Computed values

α-cristobalite SiO2(101) surface with 4.9 Si-CH3 groups per nm², Sn atom (in C4H12N2Sn, which has no bond to the surface; bonded to 2 N) of reacted Sn(NMe2)4 (split into C7H21N3Sn (with CH3 from the slab, with no bond to the surface) and C2H6N (on Si)), areal coverage of 0.61 per square nanometer; PBEsol ΔSCF on r2SCAN+rVV10 geometries (remark: its lab check passed, but had no case like this; its calibration, in a metal, may not carry over; other products may be lower); Sn 3d5/2 BE (vs. E_vac of the adsorbate-free surface, one-point calibration to experiment): 489.99 eV